reaction of aqueous NH<sub>2</sub>O⁻ with the SiH<sub>2</sub>(OH)–SbH<sub>2</sub> cluster (Sb-doped Si model) breaking the Si–Sb bond (3 further explicit waters, etchant at 1 mol/L, associative path) was studied in r2SCAN-D4/SMD//B3LYP-D4 (remark: this method missed its lab check), where its Gibbs free energy of association of the separated reactants into the reactant complex at 25 °C equals -20.5 kJ/mol, its free energy of the Si–O bond-forming transition state TS1 relative to the isolated reactants at 25 °C equals 13.5 kJ/mol, its Gibbs free energy of the first intermediate (adduct) relative to the separated reactants at 25 °C equals -23.5 kJ/mol, its Gibbs free energy change ΔG on going from the separated reactants to the second TS (Si–Sb scission) at 25 °C equals -11.9 kJ/mol, its second-intermediate free energy referenced to the free reactants (bond broken, entering group bonded to the centre, 25 °C) equals -41.8 kJ/mol and its Gibbs free energy of TS3 (H transfer) relative to the separated reactants at 25 °C equals -24.4 kJ/mol.

the aqueous oxidation of the Ge-Si bond of Ge(SiH3)(OH)2-SiH3 (a cluster model of SiGe) by H2O2 (no further explicit waters, etchant at 1 mol/L, multistep oxidation) was studied in DLPNO-CCSD(T)/CBS//B3LYP-D4 plus ωB97M-V/SMD solvation (remark: this method missed its lab check), where its Gibbs free energy of association of the separated reactants into the reactant complex at 25 °C equals 21.1 kJ/mol, its first transition-state free energy with respect to infinitely separated reactants (germanium–oxygen bond formation and hydrogen transfer, 25 °C) equals 121.4 kJ/mol, its Gibbs free energy of the first intermediate (adduct) relative to the separated reactants at 25 °C equals 100.1 kJ/mol, its Gibbs energy of the second transition state relative to the separated reactants (Si-O forms and Ge-O breaks, 25 °C) equals 118.8 kJ/mol, its ΔG(Int2) relative to separated reactants at 25 °C, with the bond still whole equals 100.9 kJ/mol and its Gibbs energy ΔG of the Ge–Si bond-breaking transition state TS3 at 25 °C referenced to infinitely separated reactants equals 107.0 kJ/mol.

the wet-etch step in which HF and H<sub>3</sub>O⁺ in water jointly break the Si-N bond of the SiCN cluster model SiF<sub>3</sub>-N(CH<sub>3</sub>)<sub>2</sub> (3 further explicit waters, etchant at 1 mol/L, its parts already together, associative path) was studied in PBE0-D3(BJ)/SMD//B3LYP-D4 (remark: this method missed its lab check), where its Gibbs free energy of association of the separated reactants into the reactant complex at 25 °C equals 25.8 kJ/mol, its free energy of TS1 with respect to the isolated reactants at 25 °C (Si–F formation with 2 H transfers) equals 39.4 kJ/mol, its Gibbs free energy of the first intermediate (adduct) relative to the separated reactants at 25 °C equals -60.0 kJ/mol, its ΔG<sub>TS2</sub> relative to the free reactants (Si-O bond forming, T = 25 °C) equals -36.4 kJ/mol, its ΔG(IM2) relative to isolated reactants (adduct, T = 25 °C) equals -56.8 kJ/mol and its Gibbs free energy of TS3 (Si-N bond cleavage and H transfer) relative to the separated reactants at 25 °C equals 13.2 kJ/mol.

the oxidation of the Si–Ge bond in the SiGe cluster model Si(OH)<sub>2</sub>F-GeH<sub>3</sub> by HO<sub>2</sub>⁻ in water (3 further explicit waters, etchant at 1 mol/L, multistep oxidation) was studied in r2SCAN-D4/SMD//B3LYP-D4 (remark: this method missed its lab check), where its Gibbs free energy of association of the separated reactants into the reactant complex at 25 °C equals -26.2 kJ/mol, its G(adduct intermediate) − G(separated reactants) at 25 °C equals -30.1 kJ/mol, its Gibbs free energy change from the free reactants to the second transition state (Ge–O bond forms as the Si–Ge and O–O bonds break) at 25 °C equals -35.0 kJ/mol and its relative free energy of the product complex (PC) at 25 °C, with the sum of the isolated reactants set to zero equals -479.2 kJ/mol.

the aqueous cleavage of the Si-O bond of Si(OH)3-OSi(CH3)3 (a cluster model of a silylated oxide or low-k film) by water (helped by H3PO4) (3 further explicit waters, etchant at 1 mol/L, associative path) was studied in r2SCAN-D4/SMD//B3LYP-D4 (remark: this method missed its lab check), where its Gibbs free energy of association of the separated reactants into the reactant complex at 25 °C equals 12.2 kJ/mol, its first transition-state free energy with respect to infinitely separated reactants (silicon–oxygen bond formation and hydrogen transfer, 25 °C) equals 68.9 kJ/mol, its Gibbs free energy of the first intermediate (adduct) relative to the separated reactants at 25 °C equals 63.7 kJ/mol, its G<sub>rel</sub> of the 2nd TS (2 H transfers, T = 25 °C, zero at isolated reactants) equals 71.6 kJ/mol, its ΔG(IM2) relative to isolated reactants (adduct, T = 25 °C) equals 73.9 kJ/mol and its relative free energy of the product complex (PC) at 25 °C, with the sum of the isolated reactants set to zero equals 27.8 kJ/mol.

Within DLPNO-CCSD(T)/CBS//B3LYP-D4 plus ωB97M-V/SMD solvation, the aqueous-phase reaction of F⁻ with SiH(SiH<sub>3</sub>)<sub>2</sub>-SiH<sub>3</sub> (Si cluster model) that breaks the Si-Si bond (no further explicit waters, etchant at 1 mol/L, associative path) (remark: this method missed its lab check; with so few waters the separated reactants lie too high, so the etchant seems too reactive) is found to have a Gibbs free energy of association of the separated reactants into the reactant complex at 25 °C of 4.7 kJ/mol, a free energy of the Si–F bond-forming transition state TS1 relative to the isolated reactants at 25 °C of 7.4 kJ/mol, a G(adduct intermediate) − G(separated reactants) at 25 °C of -18.3 kJ/mol and a relative free energy of the product complex (PC) at 25 °C, with the sum of the isolated reactants set to zero of 30.5 kJ/mol.

the aqueous cleavage of the Ge-O bond of Ge(OH)3-OGe(OH)3 (a cluster model of GeO2) by HF (4 further explicit waters, etchant at 1 mol/L, associative path) was studied in PBE0-D3(BJ)/SMD//B3LYP-D4 (remark: this method missed its lab check), where its Gibbs free energy of association of the separated reactants into the reactant complex at 25 °C equals 7.9 kJ/mol, its free energy of the Ge–F bond-forming transition state TS1 relative to the isolated reactants at 25 °C equals 28.1 kJ/mol, its G(adduct intermediate) − G(separated reactants) at 25 °C equals 11.1 kJ/mol, its Gibbs free energy ΔG at 25 °C of the second transition state, in which the Ge–O bond breaks and H is transferred, referenced to infinitely separated reactants equals 37.5 kJ/mol and its relative free energy of the product complex (PC) at 25 °C, with the sum of the isolated reactants set to zero equals 5.3 kJ/mol.

Within ωB97M-V/SMD//B3LYP-D4, the wet-etch step in which HF and H<sub>3</sub>O⁺ in water jointly break the Si-Ge bond of the SiGe cluster model SiH(GeH<sub>3</sub>)<sub>2</sub>-GeH<sub>3</sub> (3 further explicit waters, etchant at 1 mol/L, its parts already together, direct path with no adduct) (remark: this method missed its lab check) is found to have a Gibbs free energy of association of the separated reactants into the reactant complex at 25 °C of 31.9 kJ/mol, a free energy of activation for Si–F bond formation with Si–Ge bond cleavage and 3 hydrogen transfers at 25 °C, measured from the isolated reactants of 133.3 kJ/mol and a relative free energy of the product complex (PC) at 25 °C, with the sum of the isolated reactants set to zero of -35.4 kJ/mol.

Within PBE0-D3(BJ)/SMD//B3LYP-D4, Ge-H cleavage, GeH<sub>2</sub>(SiH<sub>3</sub>)-H cluster for SiGe, acid hydrolysis with H<sub>3</sub>O⁺, aqueous (3 further explicit waters, etchant at 1 mol/L, direct path with no adduct) (remark: this method missed its lab check) is found to have a Gibbs free energy of association of the separated reactants into the reactant complex at 25 °C of 31.1 kJ/mol, a ΔG<sub>TS</sub> relative to the free reactants at 25 °C (Ge–O formed, Ge–H broken, 2 H transferred) of 143.4 kJ/mol and a relative free energy of the product complex (PC) at 25 °C, with the sum of the isolated reactants set to zero of 35.0 kJ/mol.

the aqueous cleavage of the W-O bond of WO2(OH)-OWO2OH (a cluster model of WO3) by water (4 further explicit waters, in pure water, hydrolysis) was studied in PBE0-D3(BJ)/SMD//B3LYP-D4 (remark: this method missed its lab check; includes the metal's uptake of water; the metal may hold too few waters; forms with a further bridge, which can be much lower, were left out), where its Gibbs free energy of association of the separated reactants into the reactant complex at 25 °C equals -36.7 kJ/mol, its Gibbs free energy of activation for W–O bond cleavage at 25 °C relative to the separated reactants equals 6.2 kJ/mol and its relative free energy of the product complex (PC) at 25 °C, with the sum of the isolated reactants set to zero equals -7.6 kJ/mol.

Within r2SCAN-D4/SMD//B3LYP-D4, the wet-etch step in which HF in water breaks the Si-O bond of the SiO<sub>2</sub> cluster model Si(OH)<sub>3</sub>-OSi(OH)<sub>3</sub> (3 further explicit waters, etchant at 1 mol/L, associative path) (remark: this method missed its lab check) is found to have a Gibbs free energy of association of the separated reactants into the reactant complex at 25 °C of 1.7 kJ/mol.

water-induced Si–O bond scission of Si(OH)<sub>2</sub>F-OH in aqueous medium (3 further explicit waters, in pure water, associative path) was studied in ωB97M-V/C-PCM//B3LYP-D4 (remark: this method missed its lab check), where its Gibbs free energy of association of the separated reactants into the reactant complex at 25 °C equals 6.3 kJ/mol, its free energy of the Si–O bond-forming transition state TS1 relative to the isolated reactants at 25 °C equals 38.4 kJ/mol, its Gibbs free energy of the first intermediate (adduct) relative to the separated reactants at 25 °C equals 37.6 kJ/mol, its G<sub>rel</sub> of the 2nd TS (2 H transfers, T = 25 °C, zero at isolated reactants) equals 66.2 kJ/mol, its ΔG(IM2) relative to isolated reactants (adduct, T = 25 °C) equals 51.9 kJ/mol and its relative free energy ΔG of the adduct INT3 at 25 °C with the separated reactants as reference equals 33.2 kJ/mol.